First-principles data

* α-cristobalite SiO2(101) with single silanols (one OH per surface Si) at 4.9 per nm², reaction Co(CO)3(NO) → Co(CO)2(NO)* + CO (neutral ligand's displacement), 1.63 nm² supercell: HSE06-D3(BJ)//r²SCAN+rVV10 (remark: not checked against measurements; its electronic state is in doubt) Ea (relative to the adsorbed state) 1.19 eV, ETS − E(separated reactants) 0.68 eV, backward barrier from the adsorbed products 0.28 eV, overall activation energy, largest rise from any state to a later one, with desorption included 1.19 eV